Calculated properties

orthorhombic Ta3N5, interstitial C atom | r2SCAN meta-GGA | nearest-neighbour C–N distance, charge state +4 1.35 Å | nearest-neighbour C–N distance, charge state +2 1.35 Å